Simulation summary

HfW (Pm3̄m, no. 221) by DFT-PBEsol => electronic density of states near the Fermi level (within about 0.2 eV) 1.523 states/eV per atom, mean magnitude of the group velocity on the Fermi surface 5.152 10⁵ m/s
Ba₂NbTiO₆ (P4/mmm, no. 123) by DFT-PBEsol => electronic density of states near the Fermi level (within about 0.2 eV) 0.216 states/eV per atom
Ni₃GaBi (P6̄m2, no. 187) by DFT-PBE => electronic density of states near the Fermi level (within about 0.2 eV) 0.626 states/eV per atom
SnGe (R3m), +0.8% biaxial strain in the (0001) plane by PBE+D3 => electronic density of states near the Fermi level (within about 0.2 eV) 0.113 states/eV per atom, E(ε) − E(0) 1.033 meV atom⁻¹, mean in-plane normal stress in the tension-positive convention 0.699 GPa
ordered PtGe₀.₂₅Si₀.₇₅ (Pm, no. 6), uniaxial [100] strain of +2.4% by DFT-PBEsol => electronic density of states near the Fermi level (within about 0.2 eV) 0.249 states/eV per atom, E(ε) − E(0) 4.520 meV atom⁻¹, tension-positive uniaxial stress 3.776 GPa
PbGeO₂Te (I4mm, no. 107) by rev-vdW-DF2 => electronic density of states near the Fermi level (within about 0.2 eV) 0.445 states/eV per atom
Pb₂HgTe₃ (Imm2, no. 44) by DFT-PBEsol (remark: doubtful) => electronic density of states near the Fermi level (within about 0.2 eV) 0.068 states/eV per atom
HfZr (P-6m2), at 1.5 GPa by DFT (LDA) => electronic density of states near the Fermi level (within about 0.2 eV) 0.945 states/eV per atom, mean magnitude of the group velocity on the Fermi surface 2.968 10⁵ m/s
NbP (P6̄m2, no. 187) by DFT-PBEsol => electronic density of states near the Fermi level (within about 0.2 eV) 0.251 states/eV per atom, G_H 119.2 GPa, Young's modulus (Voigt–Reuss–Hill average) 298.2 GPa, E − E(I41md) 8.74 meV atom⁻¹, Poisson's ratio (Hill) 0.251, isotropic aggregate V_P 7.367 km s⁻¹
V₂Se₂Te (R3m, no. 160) by vdW-DF2 => electronic density of states near the Fermi level (within about 0.2 eV) 1.208 states/eV per atom, spin polarization near E_F 94.82 %, maximum local spin moment 2.287 μB
cubic SrVO₃, at a pressure of 12 GPa by DFT-r2SCAN => electronic density of states near the Fermi level (within about 0.2 eV) 0.289 states/eV per atom, spin polarization near E_F 73.60 %
Ni₃Au (Fm3̄m, no. 225) by PW91 => electronic density of states near the Fermi level (within about 0.2 eV) 1.425 states/eV per atom, mean magnitude of the group velocity on the Fermi surface 2.107 10⁵ m/s, spin polarization near E_F -71.01 %, maximum local spin moment 0.592 μB
BiTe (R3̄m, no. 166), +1% equibiaxial strain in (0001) by DFT-PBE => electronic density of states near the Fermi level (within about 0.2 eV) 0.657 states/eV per atom, E(ε) − E(0) 1.474 meV atom⁻¹, mean in-plane normal stress in the tension-positive convention 0.691 GPa
TaMoN₂ (Imm2, no. 44) by DFT-PBEsol => electronic density of states near the Fermi level (within about 0.2 eV) 0.354 states/eV per atom, mean magnitude of the group velocity on the Fermi surface 4.908 10⁵ m/s
HfVO4 (P4/mmm), at 3 GPa by DFT-PBE => electronic density of states near the Fermi level (within about 0.2 eV) 0.284 states/eV per atom, spin polarization near E_F 100 %, maximum local spin moment 1.228 μB
MnMoGe₂ (P2₁, no. 4), +2% equibiaxial strain in (001) by DFT-PBE => electronic density of states near the Fermi level (within about 0.2 eV) 0.570 states/eV per atom, spin polarization near E_F 1.68 %, maximum local spin moment 2.755 μB, E(ε) − E(0) 9.650 meV atom⁻¹, mean in-plane normal stress in the tension-positive convention 5.170 GPa
GaSnC₂ (R3̄m, no. 166), at a pressure of 7.5 GPa by DFT-PBE => electronic density of states near the Fermi level (within about 0.2 eV) 0.448 states/eV per atom, mean magnitude of the group velocity on the Fermi surface 6.318 10⁵ m/s
PbCNi3 (Pm-3m), on the lattice of MgCNi3 by DFT-PBEsol => electronic density of states near the Fermi level (within about 0.2 eV) 0.532 states/eV per atom, maximum local spin moment 0.000 μB
TiVP₂S₆, ultrathin sheet, both in-plane lattice constants changed by +1.6% by DFT (LDA) => electronic density of states near the Fermi level (within about 0.2 eV) 0.316 states/eV per atom, spin polarization near E_F -92.74 %, maximum local spin moment 1.445 μB, E(ε) − E(0) 3.861 meV atom⁻¹, average in-plane stress (tensile positive) 1.448 N/m
IrNi3Ge2Si2 (Pm), +3% biaxial strain in the (001) plane by RPBE => electronic density of states near the Fermi level (within about 0.2 eV) 0.317 states/eV per atom
Fe₄Mn (Fmmm, no. 69) by DFT (LDA) => electronic density of states near the Fermi level (within about 0.2 eV) 1.077 states/eV per atom, spin polarization near E_F 40.60 %, maximum local spin moment 2.167 μB
ordered In₀.₅Ga₀.₅As (R3̄m, no. 166), at the lattice parameters of InGaP₂ by DFT-PBE => electronic density of states near the Fermi level (within about 0.2 eV) 0.501 states/eV per atom, mean magnitude of the group velocity on the Fermi surface 8.108 10⁵ m/s
V₂CSi (R3̄m, no. 166) by DFT-r2SCAN => electronic density of states near the Fermi level (within about 0.2 eV) 0.946 states/eV per atom, mean magnitude of the group velocity on the Fermi surface 2.853 10⁵ m/s
Zr₂CN (R3̄m, no. 166), +0.5% equibiaxial strain in (0001) by RPBE => electronic density of states near the Fermi level (within about 0.2 eV) 0.263 states/eV per atom, mean magnitude of the group velocity on the Fermi surface 7.932 10⁵ m/s, E(ε) − E(0) 1.032 meV atom⁻¹, mean in-plane normal stress in the tension-positive convention 2.437 GPa